First-principles data

[GGA-PBEsol] LaAl2N3 (Cmc21), neutral N vacancy: change in net magnetic moment per vacancy = 0.00 μ_B